First-principles data

crystal & space group & case & functional & remark & change in the rigid work of separation per La atom (from the pure crystal's) [eV] & peak traction (in rigid separation, estimated at r2SCAN's peak opening) [GPa] & relative change in the peak traction (from the pure crystal's, estimated at r2SCAN's peak opening) [%] \\
\hline
Ir & Fm-3m, cubic & (111) cleavage through a layer of substitutional La on Ir sites, La areal density 3.91 nm⁻², i.e. 1 per 4 in-plane primitive cells, uncharged cell, interlayer spacing 2.22 Å at the cut & RPBE on rescaled r2SCAN geometries & not checked against measurements; may be of another magnetic state & -1.57 & 26.5 & -29.0 \\